First-principles data

Within optB88-vdW//rev-vdW-DF2, the elementary step SiCH₃* + * → CH₃* + Si* on Ir(111) (remark: not checked against measurements) is found to have a reaction energy (each species adsorbed separately) of 0.74 eV.